DFT results

Within GGA-PBE, ordered Pb2ZnSe0.5Te2.5 (Pm, No. 6) (uniaxially strained by +0.5% along [100]) (remark: doubtful) is found to have a hole effective mass mh* harmonically averaged over directions of 0.616 m₀.
GeFCl (P4/nmm, No. 129) was studied in PW91, where its hole effective mass mh* harmonically averaged over directions equals 0.820 m₀.